Formula	Space group	Method	Cell volume per atom [Å³ per atom]
Bi1 Sb1 Se2 Te1	P2/m, No. 10	PET-OMat-S+D3(BJ) (machine-learned potential)	29.1